First-principles data

When an O atom (bonded to 1 In and 2 Ga; 3.15 Å from the defect) at interstitial H (charge -1; as a hydroxyl; nearest metals Zn at 2.4 Å, Zn at 2.4 Å, Zn at 2.5 Å, Zn at 2.5 Å and Ga at 2.6 Å) in amorphous InGaZnO4 of low density (4.75 g/cm³) is calculated with DFT (r2SCAN) (remark: not checked against measurements; a learned potential made the glass; it may ionize in a larger cell; metals trap two of the electrons, and in HSE06 such forms are almost never as stable as charge +1; without the cell's charged background, about 0.2 eV higher per unit of positive charge; with the core hole its sign may differ), the initial-state O 1s core-level binding energy shift relative to the O average in the defect-free film is 0.12 eV and the O 1s binding energy shift without final-state effects, relative to the same atom in the absence of the defect is -0.16 eV.